First-principles data

Task: estimate the B3LYP-D4/C-PCM with 12 explicit outer waters result for [Ru(NO3)2(H2O)4] dissolved in water (octahedral, singlet, ligand bound by 2 O; ligand, in any protonation state: nitrate).
Answer: ⟨r(Ru–O_lig)⟩ 2.074 Å, average ruthenium–water bond length 2.136 Å, nHB donated to outer-shell waters 6 and number of H-bonds accepted by the solute from the outer waters 7